r2SCAN+rVV10 run on PbTe3 (P4/mmm) finished: theoretical density = 7.40 g/cc, signed distance to the hull of all other phases (positive above) = 63 meV atom⁻¹, cohesive energy of the solid = 2.84 eV/atom, electronic density of states at the Fermi level N(EF) = 0.34 per eV per atom
r2SCAN meta-GGA run on CdS5Zn4(11-20) (P3m1) finished: IP = 6.27 eV
r2SCAN meta-GGA run on Ba2(CN2)F2 (Cmce) finished: G-modulus = 23 GPa, tensile modulus = 61 GPa
HSE06 hybrid DFT run on Cd4HgS5 (R3m) finished: atomic volume = 25.6 Å³ per atom
r2SCAN+rVV10 run on Au5Pt4(110) (I4/mmm) finished: E_surf = 1.80 J m-2
an optimally tuned hybrid (PBE-based) run on Ca3O7Zr2 (Cmcm) finished: optimally tuned αSR = 26.7 %, ⟨r²⟩ − ⟨r⟩² of the Wannier function used for tuning = 1.18 Å²
r2SCAN meta-GGA run on LaSi2Tc2 (Imma) finished: ΔHf = -0.64 eV/atom
phonons at Γ and the response to a field (r2SCAN) run on Cu2S2Se2SiZn (C2) finished: total (electronic + ionic) dielectric constant passed to AMSET = 9.8, effective polar optical phonon energy ħω_po = 31 meV